Simulation summary

At the r²SCAN level, a random substitutional alloy of Bi0.7Lu1.3Sn2O7 (space group Fd-3m, cubic) shows a volume of 12.9 Å³ per atom. At the r²SCAN level, monoclinic MgSiAsP (space group Cc, monoclinic) shows a volume of 22.1 Å³ per atom.